Crystal  Space group  Functional  Result  lab value
BaO16Ta6  Amm2  r2SCAN meta-GGA  Psp 22.1 μC/cm²; upper bound on the polarization switching barrier 49.7 meV/atom; upper bound on the polar well depth 21.5 meV/atom; upper bound on the theoretical polarization switching field 71.7 MV/cm; energy difference ΔE (non-polar reference minus polar structure) 21.5 meV/atom  -
Cu3TiO4  C2/m  r2SCAN+U  Psp 0.0 μC/cm²  -
Ba3O9Tm4  R32  r2SCAN meta-GGA  Psp 0.0 μC/cm²  -
F6Li3V  Pna21  r2SCAN+U  Psp 0.5 μC/cm²; upper bound on the polarization switching barrier 14.2 meV/atom  -
ordered In0.5Al0.5N  Pna21  r2SCAN meta-GGA  Psp 121 μC/cm²; upper bound on the polarization switching barrier 222 meV/atom; upper bound on the polar well depth 222 meV/atom; upper bound on the theoretical polarization switching field 40.3 MV/cm; energy difference ΔE (non-polar reference minus polar structure) 222 meV/atom  -
ordered Mg0.5Zn0.5Se  Pna21  r2SCAN+rVV10  Psp 54.4 μC/cm²; upper bound on the polarization switching barrier 121 meV/atom; upper bound on the polar well depth 121 meV/atom; upper bound on the theoretical polarization switching field 29.7 MV/cm; energy difference ΔE (non-polar reference minus polar structure) 121 meV/atom  -
F4FeSn  C2/c  r2SCAN+U  Psp 0.0 μC/cm²  -
B9BaLiO15  R3c  r2SCAN meta-GGA  Psp 2.6 μC/cm²; upper bound on the polarization switching barrier 0.0 meV/atom; upper bound on the polar well depth 0.0 meV/atom; energy difference ΔE (non-polar reference minus polar structure) 0.0 meV/atom  -
Nb2O6Sn  R3m  r2SCAN meta-GGA  Psp 50.1 μC/cm²; upper bound on the polarization switching barrier 13.2 meV/atom; upper bound on the polar well depth 13.2 meV/atom; upper bound on the theoretical polarization switching field 4.7 MV/cm; energy difference ΔE (non-polar reference minus polar structure) 13.2 meV/atom  -
Rb2SnTe5  I4/mcm  r2SCAN+rVV10  Psp 0.0 μC/cm²  -
AlCa2S5Sc  Cmc21  r2SCAN meta-GGA  Psp 38.2 μC/cm²; upper bound on the polarization switching barrier 171 meV/atom; upper bound on the polar well depth 159 meV/atom; upper bound on the theoretical polarization switching field 87.3 MV/cm; energy difference ΔE (non-polar reference minus polar structure) 159 meV/atom  -
InLuO3  P63cm  r2SCAN meta-GGA  Psp 10.7 μC/cm²; upper bound on the polarization switching barrier 7.2 meV/atom; upper bound on the polar well depth 7.2 meV/atom; upper bound on the theoretical polarization switching field 12.3 MV/cm; energy difference ΔE (non-polar reference minus polar structure) 7.2 meV/atom  -
CoMo2S4  C2/c  r2SCAN meta-GGA  Psp 0.0 μC/cm²  -
BaF4Zn  Cmc21  r2SCAN meta-GGA  Psp 10.2 μC/cm²; upper bound on the polarization switching barrier 12.8 meV/atom; upper bound on the polar well depth 12.8 meV/atom; upper bound on the theoretical polarization switching field 20.9 MV/cm; energy difference ΔE (non-polar reference minus polar structure) 12.8 meV/atom  spontaneous polarisation 9.7 μC/cm²
HgRb6S4  P63mc  r2SCAN+rVV10  Psp 2.0 μC/cm²; upper bound on the polarization switching barrier 41.8 meV/atom; upper bound on the polar well depth 41.8 meV/atom; upper bound on the theoretical polarization switching field 133 MV/cm; energy difference ΔE (non-polar reference minus polar structure) 41.8 meV/atom  -
BiF7Si  P21  r2SCAN meta-GGA  Psp 20.1 μC/cm²; upper bound on the polarization switching barrier 12.7 meV/atom; upper bound on the polar well depth 12.7 meV/atom; upper bound on the theoretical polarization switching field 11.9 MV/cm; energy difference ΔE (non-polar reference minus polar structure) 12.7 meV/atom  -
Ba8O14PtSi2  C2/m  r2SCAN meta-GGA  Psp 0.0 μC/cm²  -
BiCa2HfO6  R3  r2SCAN meta-GGA  Psp 55.6 μC/cm²; upper bound on the polarization switching barrier 33.4 meV/atom; upper bound on the polar well depth 26.8 meV/atom; upper bound on the theoretical polarization switching field 20.1 MV/cm; energy difference ΔE (non-polar reference minus polar structure) 26.8 meV/atom  -
LiGaO2  Pna21  r2SCAN meta-GGA  Psp 88.9 μC/cm²; upper bound on the polarization switching barrier 53.6 meV/atom; upper bound on the polar well depth 47.4 meV/atom; upper bound on the theoretical polarization switching field 27.7 MV/cm; energy difference ΔE (non-polar reference minus polar structure) 47.4 meV/atom  -
BiO6SbZn2  R3  r2SCAN meta-GGA  Psp 36.9 μC/cm²; upper bound on the polarization switching barrier 2.2 meV/atom; upper bound on the polar well depth 2.2 meV/atom; upper bound on the theoretical polarization switching field 1.3 MV/cm; energy difference ΔE (non-polar reference minus polar structure) 2.2 meV/atom  -
Ni2O6SbY  R3  r2SCAN+U  Psp 81.9 μC/cm²; upper bound on the polarization switching barrier 205 meV/atom; upper bound on the polar well depth 61.6 meV/atom; upper bound on the theoretical polarization switching field 115 MV/cm; energy difference ΔE (non-polar reference minus polar structure) 61.6 meV/atom  -
C6H2NF5  Cc  r2SCAN+rVV10  Psp 2.9 μC/cm²; upper bound on the polarization switching barrier 4.8 meV/atom; upper bound on the polar well depth 4.8 meV/atom; upper bound on the theoretical polarization switching field 39.3 MV/cm; energy difference ΔE (non-polar reference minus polar structure) 4.8 meV/atom  -
Mg2FeSbO6  R3  r2SCAN+U  Psp 76.4 μC/cm²; upper bound on the polarization switching barrier 93.2 meV/atom; upper bound on the polar well depth 47.4 meV/atom; upper bound on the theoretical polarization switching field 60.1 MV/cm; energy difference ΔE (non-polar reference minus polar structure) 47.4 meV/atom  -
Ga2O5Ti  P21  r2SCAN meta-GGA  Psp 22.0 μC/cm²; upper bound on the polarization switching barrier 21.0 meV/atom; upper bound on the polar well depth 21.0 meV/atom; upper bound on the theoretical polarization switching field 30.5 MV/cm; energy difference ΔE (non-polar reference minus polar structure) 21.0 meV/atom  -
Bi7Nb3O18  P1  r2SCAN meta-GGA  Psp 13.2 μC/cm²; upper bound on the polarization switching barrier 3.0 meV/atom; upper bound on the polar well depth 2.6 meV/atom; upper bound on the theoretical polarization switching field 7.6 MV/cm; energy difference ΔE (non-polar reference minus polar structure) 2.6 meV/atom  -
MgHgS2  Pna21  r2SCAN meta-GGA  Psp 54.7 μC/cm²; upper bound on the polarization switching barrier 97.2 meV/atom; upper bound on the polar well depth 97.2 meV/atom; upper bound on the theoretical polarization switching field 23.0 MV/cm; energy difference ΔE (non-polar reference minus polar structure) 97.2 meV/atom  -
MgO5SiTi  Cc  r2SCAN meta-GGA  Psp 28.7 μC/cm²; upper bound on the polarization switching barrier 10.5 meV/atom; upper bound on the polar well depth 0.0 meV/atom; upper bound on the theoretical polarization switching field 22.8 MV/cm; energy difference ΔE (non-polar reference minus polar structure) 0.0 meV/atom  -
C7H7CaNO6  C2/c  r2SCAN+rVV10  Psp 0.0 μC/cm²  -
CsH2O4P  P21  r2SCAN meta-GGA  Psp 6.0 μC/cm²; upper bound on the polarization switching barrier 5.4 meV/atom; upper bound on the polar well depth 5.4 meV/atom; upper bound on the theoretical polarization switching field 14.7 MV/cm; energy difference ΔE (non-polar reference minus polar structure) 5.4 meV/atom  -
CuHgIS  Pna21  r2SCAN+rVV10  Psp 5.5 μC/cm²; upper bound on the polarization switching barrier 19.2 meV/atom; upper bound on the polar well depth 19.2 meV/atom; energy difference ΔE (non-polar reference minus polar structure) 19.2 meV/atom  -
La3(TeO6)(BO3)  P63  r2SCAN meta-GGA  Psp 36.4 μC/cm²; upper bound on the polarization switching barrier 76.4 meV/atom; upper bound on the polar well depth 76.4 meV/atom; upper bound on the theoretical polarization switching field 47.7 MV/cm; energy difference ΔE (non-polar reference minus polar structure) 76.4 meV/atom  -
CaN2Ti  Pna21  r2SCAN meta-GGA  Psp 90.0 μC/cm²; upper bound on the polarization switching barrier 51.8 meV/atom; upper bound on the polar well depth 51.8 meV/atom; upper bound on the theoretical polarization switching field 32.5 MV/cm; energy difference ΔE (non-polar reference minus polar structure) 51.8 meV/atom  -